With hybrid DFT (HSE06), we obtain for the complex formed by the O vacancy and a Sc substitutional on Zr (V_{O}–Sc_{Zr}) in m-zirconium oxide (charge 0, spin 1/2, on the O site with 3 Zr at a mean 2.09 Å, about C1 symmetry, nucleus: Zr with 6 O at 2.04 to 2.26 Å, with the most spin) (remark: hardly checked against measurements for such a metal; much of the isotropic part may be the PAW potential's error; the isotropic part is numerically unsure by about 3 MHz; the orbital term is left out, and may be large; the isotropic part lacks core polarization) an isotropic ⁹¹Zr HFCC of -84.8 MHz.

With r2SCAN on HSE06 geometries, we obtain for the complex formed by an Y substitutional on Hf and a Mg substitutional on Hf (Y_{Hf}–Mg_{Hf}) in hafnium zirconate (HfZrO4) (No. 7) (polar orthorhombic phase, Hf and Zr in alternate (001) planes, charge 0, spin 1/2, about C1 symmetry, nucleus: Zr with 7 O at 2.06 to 2.27 Å, 2.1 Å from the atom with the most spin) (remark: a lower, rearranged state exists; the isotropic part is numerically unsure by about 3 MHz; the isotropic part lacks core polarization; in a test radical the isotropic part was over 25% off the all-electron value) an isotropic ⁹¹Zr HFCC of 8.55 MHz.